GGA-PBEsol gives a neutral Mg vacancy (site 2 of 2) in Mg2Zn6S7Se (Cm) (32-atom cell) (remark: doubtful: the moment doesn't fit the electron count, so bands are partly filled on this k-mesh) a calculated maximum bandgap in the neighbourhood of the Fermi energy of 1.985 eV and a calculated energy separation between the highest filled and lowest empty states of 0.000 eV.